InZrSc2 (space group P4/mmm)
functional: HSE06
elastic Debye temperature: 343.1 K